{"formula": "Cs5CuSb2(11-20) slab", "sg": "R-3m, No. 166", "case": "9.5 Å film", "xc": "LDA", "work function [eV]": 2.39}
{"formula": "BeTe2Zn", "sg": "Pmc21, No. 26", "case": "neutral zinc-on-tellurium antisite defect (Zn_Te) (site 1 of 2), 32-atom cell", "xc": "r2SCAN", "remark": "doubtful: the result may have an error that comes from the set-up or the analysis", "maximum local spin moment [Bohr magnetons]": 0.208}
{"formula": "WMoSSe3", "sg": "P2/m", "case": "sheet, 2 layers", "xc": "optB88-vdW", "ionization potential [eV]": 5.44}
{"formula": "AuPt3Si4Sr2", "sg": "P-4m2, No. 115", "xc": "vdW-DF-cx", "DOS within ~0.4 eV of E_F [states/eV per atom]": 0.424}